ordered Cs$_{0.5}$Rb$_{0.5}$CaAs$_{0.5}$Sb$_{0.5}$ (P4mm, No. 99) by GGA-PBEsol -> G$_{VRH}$ 10.44 GPa, VRH Young's modulus 26.53 GPa, single-crystal elastic constant C11 41.84 GPa, single-crystal elastic constant C12 5.63 GPa, single-crystal elastic constant C13 12.51 GPa
CaPdCuP$_2$ (I$\bar{4}$m2, No. 119) by PET-OMat-S (machine-learned potential) -> G$_{VRH}$ 43.61 GPa, VRH Young's modulus 114.1 GPa, single-crystal elastic constant C11 163.9 GPa, single-crystal elastic constant C12 46.38 GPa, single-crystal elastic constant C13 76.77 GPa, single-crystal elastic constant C33 172.2 GPa
In$_4$BiSb$_2$Se (I$\bar{4}$2m, No. 121) by SevenNet-0 (machine-learned potential) -> G$_{VRH}$ 8.52 GPa, VRH Young's modulus 23.54 GPa, single-crystal elastic constant C11 43.10 GPa, single-crystal elastic constant C12 29.60 GPa, single-crystal elastic constant C13 27.57 GPa, single-crystal elastic constant C33 42.96 GPa
MgZnHgCl$_6$ (Cm, No. 8) by HSE06+D3(BJ) -> G$_{VRH}$ 9.77 GPa, VRH Young's modulus 25.99 GPa, maximum zone-centre vibrational frequency of the computational cell 319.5 cm-1, mixing energy relative to MgHg$_2$Cl$_6$ and MgZn$_2$Cl$_6$ in the C2/m structure 7.388 meV atom⁻¹, Poisson's ratio (Voigt–Reuss–Hill average) 0.331